With r2SCAN meta-GGA, we obtain for a (111) slab of BiInO4 [P2/c] a surface energy of 0.97 J/m².